According to PET-OMat-S (machine-learned potential), NiCu2Al in Cmmm has a bulk elastic modulus of 142 GPa.